DFT results

crystal	symmetry	system	method	remark	result
YHfCu$_{4}$	P4/mmm, No. 123	-	r2SCAN	-	V/N 16.1 Å³ per atom
Cs$_{2}$NaErF$_{6}$	I4/mmm, No. 139	potassium substituting for cesium, 1 in 6	MACE-MPA-0 (machine-learned potential)	not the ground state	substitution energy E$_{sub}$ 0.13 eV
HfZr$_{4}$TiN$_{6}$	Pm, No. 6	oxygen substituting for nitrogen (next to 2 Ti and 4 Zr), 1 in 12	MACE-MPA-0 (machine-learned potential)	-	substitution energy E$_{sub}$ -1.69 eV
chalcopyrite zinc tin diphosphide	-	cobalt substituting for zinc, 25% Co	SOGGA	doubtful	total spin moment per cell 0.350 Bohr magnetons; largest on-site spin moment 0.213 Bohr magnetons
Ba$_{2}$SrTeO$_{6}$	R-3, No. 148	calcium substituting for strontium, 1 in 4	r2SCAN	-	a 6.070 Å; lattice parameter c 14.72 Å; average nearest-neighbor distance at the 6-coordinate dopant site 2.330 Å; relative change in mean atomic volume -1.583 %
cubic monocalcium silicate perovskite	Pm-3m, No. 221	antimony substituting for calcium, 1 in 8	r²SCAN+D3(BJ)	-	total spin moment per cell 1 Bohr magnetons; largest on-site spin moment 0.459 Bohr magnetons
InAlB2N4	Pm	neutral B vacancy (site 1 of 2), 32-atom cell	LAK	-	calculated widest band gap in the vicinity of the Fermi level 2.149 eV; calculated gap between the highest occupied and lowest unoccupied levels 0.000 eV
Ga$_{6}$Al$_{2}$P$_{7}$Sb	P1, No. 1	neutral phosphorus monovacancy (site 5 of 7), 32-atom cell, from the pure elements	MACE-MPA-0+D3(BJ) (machine-learned potential)	-	defect formation energy 2.60 eV
MnFe$_{3}$Ni$_{2}$	C2/m, No. 12	(001) face, 15.6 Å film	PBEsol	doubtful	surface energy γ 3.00 J m⁻²
Nb$_{4}$Cr$_{4}$CN$_{3}$	Amm2, No. 38	neutral native carbon interstitial, 24-atom cell, from the pure elements	PBEsol	-	defect formation energy 0.82 eV
NaCl-type gallium monotelluride	-	antimony substituting for gallium, 1 in 16	TM	-	density of states within about 0.4 eV of the Fermi energy 0.407 states/eV per atom
In$_{7}$AsSb$_{6}$	R3m, No. 160	neutral indium monovacancy (site 7 of 7), 42-atom cell, from the pure elements	r2SCAN	-	defect formation energy 3.01 eV
perovskite calcium metaplumbate	-	(001) face, 11.3 Å film	HISS	-	IP 7.21 eV
TiZnGa	P-6m2, No. 187	(11-20) face, 16.7 Å film	rev-vdW-DF2	doubtful: it includes the strain energy of another functional's geometry	surface energy γ 1.53 J m⁻²
strontium metavanadate	C2/c, No. 15	(001) face, 5.6 Å film	HSE06	-	calculated band gap 4.30 eV
ScZrRuFe	F-43m	(110) surface, 4.5 Å film	HSE06	-	electron work function 3.71 eV
V$_{6}$RuPd	Pm-3, No. 200	neutral vanadium on the ruthenium site, 32-atom cell	LDA	-	density of states within about 0.4 eV of the Fermi energy 1.038 states/eV per atom
CuI2O6	P21	Au substituting for Cu, 1 in 4	HISS	-	calculated gap between the highest occupied and lowest unoccupied levels 3.101 eV; total spin moment per cell 2 Bohr magnetons; largest on-site spin moment 0.816 Bohr magnetons
ZrAuIn	P-62m, No. 189	(10-10) face, 18.7 Å film	r2SCAN	-	electron work function 4.02 eV
Ti$_{2}$CrCN$_{2}$	I4mm, No. 107	neutral chromium monovacancy, 30-atom cell	PBEsol+DMFT	not the ground state	largest paramagnetic-state d-shell local moment at long times 2.448 Bohr magnetons; max. instantaneous d moment 2.804 Bohr magnetons
cubic cadmium peroxide	Pa-3, No. 205	nitrogen substituting for oxygen, 1 in 16	GAM	-	substitution energy E$_{sub}$ 2.51 eV
MnS$_{6}$F$_{2}$	C2/m, No. 12	nanosheet, 2 layers	HSE06+D3	not the ground state	largest on-site spin moment 4.616 Bohr magnetons
Ni$_{2}$Ag$_{2}$In$_{5}$Bi	P3m1, No. 156	(11-20) face, 4.5 Å film	PBEsol	-	surface energy γ 0.63 J m⁻²
BaAu3Ga2	P6/mmm	neutral Ga-on-Ba antisite, 36-atom cell	r²SCAN+SOC	-	density of states within about 0.4 eV of the Fermi energy 0.378 states/eV per atom